First-principles data

Within r2SCAN meta-GGA, interstitial chromium diffusion in Ti (space group P6_3/mmc) is found to have a Cr magnetic moment at the saddle point of 0 μ_B, a relaxation volume ΔV_rel at the transition state of 13.6 Å³ and a minimum Cr-Ti distance at the transition state of 2.23 angstrom.
Within RPBE on r2SCAN geometries, interstitial chromium diffusion in CoSi2 (space group Fm-3m) is found to have a Cr magnetic moment at the saddle point of 1.95 μ_B.